B1 magnesium oxide, defect pair of magnesium-site aluminum and magnesium-site boron (AlMg–BMg), most stable geometry for each charge state; DD-r2SCAN (remark: the supercell may bias an open shell's anisotropy; not checked against measurements); (dE_f/dε_∥)_min over orientations, (001) biaxial strain, tension positive, q = +1, E<sub>F</sub> = E<sub>VBM</sub>: 32 meV/%; largest (most positive) strain derivative of the formation energy among defect orientations, (001) biaxial tension, charge state +1, Fermi level at the valence band maximum: 52 meV/%; dE_f/dε for uniaxial stress ∥ [110] (ε > 0 in tension, q = +1, E<sub>F</sub> = E<sub>VBM</sub>, min. over orientations): -30 meV/%; max ∂E<sub>form</sub>/∂ε for [110] uniaxial stress, tension positive, maximum taken over orientations, charge state q = +1, ε<sub>F</sub> = VBM: 79 meV/%
beta-gallium oxide in C2/m, #12, defect pair of gallium-site beryllium and a hydrogen interstitial (Be<sub>Ga</sub>–H<sub>i</sub>), most stable geometry for each charge state; r2SCAN (remark: the supercell may bias an open shell's anisotropy; not checked against measurements); dΔE_f/dε for (001) in-plane biaxial strain (positive in tension), q = +1, ε<sub>F</sub> = 0 at the VBM: 29 meV/%; rate of change of formation energy with axial tensile strain, stress applied along [100] only, charge +1, electron chemical potential at the valence band maximum: -33 meV/%
polar orthorhombic hafnium oxide in Pca2<sub>1</sub>, #29, defect pair of hafnium-site magnesium and hafnium-site titanium (MgHf–TiHf), most stable geometry for each charge state; DD-r2SCAN (remark: the pair may not be bound; the supercell may bias an open shell's anisotropy; not checked against measurements); dΔE_f/dε for (001) in-plane biaxial strain (positive in tension), q = -3, ε<sub>F</sub> = 0 at the VBM: -32 meV/%; rate of change of formation energy with axial tensile strain, stress applied along [100] only, charge -3, electron chemical potential at the valence band maximum: 43 meV/%
alpha-alumina in R-3c, #167, defect pair of oxygen-site chlorine and aluminum-site gallium (ClO–GaAl), most stable geometry for each charge state; r2SCAN (remark: the supercell may bias an open shell's anisotropy; not checked against measurements); dΔE_f/dε for (001) in-plane biaxial strain (positive in tension), q = +2, ε<sub>F</sub> = 0 at the VBM: -247 meV/%; dE_f/dε for uniaxial stress ∥ [100] (ε > 0 in tension, q = +2, E<sub>F</sub> = E<sub>VBM</sub>, min. over orientations): -113 meV/%; max ∂E<sub>form</sub>/∂ε for [100] uniaxial stress, tension positive, maximum taken over orientations, charge state q = +2, ε<sub>F</sub> = VBM: -66 meV/%
hafnon (hafnium silicate), defect pair of silicon-site aluminum and hafnium-site titanium (AlSi–TiHf), most stable geometry for each charge state; HSE06 (remark: the supercell may bias an open shell's anisotropy; not checked against measurements); dΔE_f/dε for (001) in-plane biaxial strain (positive in tension), q = +1, ε<sub>F</sub> = 0 at the VBM: 106 meV/%; dE_f/dε for uniaxial stress ∥ [100] (ε > 0 in tension, q = +1, E<sub>F</sub> = E<sub>VBM</sub>, min. over orientations): 27 meV/%; max ∂E<sub>form</sub>/∂ε for [100] uniaxial stress, tension positive, maximum taken over orientations, charge state q = +1, ε<sub>F</sub> = VBM: 73 meV/%
rhombohedral LaAlO3 in R-3c, Sr on La's site next to interstitial H, in its lowest form at each charge; DD-r2SCAN (remark: rough, as the host's stress is far from linear; the supercell may bias an open shell's anisotropy; depends on the cell's size; not checked against measurements); dΔE_f/dε for (001) in-plane biaxial strain (positive in tension), q = +1, ε<sub>F</sub> = 0 at the VBM: -32 meV/%; dE_f/dε for uniaxial stress ∥ [100] (ε > 0 in tension, q = +1, E<sub>F</sub> = E<sub>VBM</sub>, min. over orientations): -100 meV/%; max ∂E<sub>form</sub>/∂ε for [100] uniaxial stress, tension positive, maximum taken over orientations, charge state q = +1, ε<sub>F</sub> = VBM: 51 meV/%
monoclinic zirconia, defect pair of zirconium-site germanium and zirconium-site niobium (GeZr–NbZr), most stable geometry for each charge state; DD-r2SCAN (remark: the supercell may bias an open shell's anisotropy; not checked against measurements); dΔE_f/dε for (001) in-plane biaxial strain (positive in tension), q = -2, ε<sub>F</sub> = 0 at the VBM: -145 meV/%; rate of change of formation energy with axial tensile strain, stress applied along [100] only, charge -2, electron chemical potential at the valence band maximum: -153 meV/%